First-principles data

compound, space group, system, functional, result
GeSi7, P-43m, "+2.4% uniaxial strain along [111], other dimensions held", DFT-r2SCAN, average nearest-neighbour interatomic distance 2.374 Å; minimum first-shell distance around Si 2.370 Å; largest Si–ligand distance in the first coordination shell 2.429 Å
GeSnS2Se2, Pm, on the lattice of HfSnS2Se2, r2SCAN+rVV10, average nearest-neighbour interatomic distance 2.553 Å; average distance from the Ge site to its 6 nearest neighbors 2.550 Å
rhombohedral Sn2Au, #166, "+0.75% shear, axes [11-20] and [0001]", DFT-r2SCAN, average nearest-neighbour interatomic distance 2.893 Å; minimum first-shell distance around Sn 2.893 Å; largest Sn–ligand distance in the first coordination shell 3.450 Å
rhombohedral VZnN2, #166, constrained to the MgVN2 lattice, DFT-r2SCAN, average nearest-neighbour interatomic distance 2.059 Å; average distance from the Zn site to its 6 nearest neighbors 2.154 Å
RbNbO3, R3m, on the lattice of KNbO3, DFT-PBEsol, average nearest-neighbour interatomic distance 2.078 Å; average distance from the Rb site to its 12 nearest neighbors 2.831 Å
monoclinic ZnAu2SiSe2S2, #5, constrained to the Ag2ZnSiSe2S2 lattice, DFT-PBEsol, average nearest-neighbour interatomic distance 2.295 Å
tetragonal InLi2, #139, constrained to the Mg2In lattice, DFT-r2SCAN, average nearest-neighbour interatomic distance 3.000 Å; average distance from the Li site to its 12 nearest neighbors 3.250 Å
LaAlPAs, P-4m2, on the lattice of InAlPAs, DFT-r2SCAN, average nearest-neighbour interatomic distance 2.414 Å; average distance from the La site to its 4 nearest neighbors 2.718 Å
tetragonal SnCdSe2, #123, constrained to the CdHgSe2 lattice, DFT-r2SCAN, average nearest-neighbour interatomic distance 2.853 Å; average distance from the Sn site to its 6 nearest neighbors 2.857 Å
rhombohedral ordered Cd0.2Hg0.4Zn0.4Te, #160, constrained to the MgHg2Zn2Te5 lattice, DFT-r2SCAN, average nearest-neighbour interatomic distance 2.720 Å; average distance from the Cd site to its 4 nearest neighbors 2.802 Å
orthorhombic SnCaSeTe, #25, constrained to the SrSnSeTe lattice, DFT-HSE06, average nearest-neighbour interatomic distance 3.018 Å; average distance from the Ca site to its 6 nearest neighbors 3.232 Å
CuYTe2, R3m, on the lattice of CuInTe2, DFT-r2SCAN, average nearest-neighbour interatomic distance 2.720 Å; average distance from the Y site to its 4 nearest neighbors 2.909 Å
half-Heusler RuTaSb, -, "+3.6% strain along [001], no Poisson relaxation", DFT-r2SCAN, average nearest-neighbour interatomic distance 2.699 Å; minimum first-shell distance around Ta 2.699 Å; largest Ta–ligand distance in the first coordination shell 2.699 Å
monoclinic ordered CaZn0.5Cd1.5GaAl, #5, "+1.5% shear, axes [001] and [010]", DFT-r2SCAN, average nearest-neighbour interatomic distance 2.717 Å; minimum first-shell distance around Ca 3.220 Å; largest Ca–ligand distance in the first coordination shell 3.761 Å
BaSr2Mg, P4mm, on the lattice of BaSr2Zn, DFT-r2SCAN, average nearest-neighbour interatomic distance 3.697 Å; average distance from the Mg site to its 8 nearest neighbors 3.586 Å
cubic AgSnGe, #216, constrained to the SnPtGe lattice, DFT-r2SCAN, average nearest-neighbour interatomic distance 2.714 Å; average distance from the Ag site to its 8 nearest neighbors 2.714 Å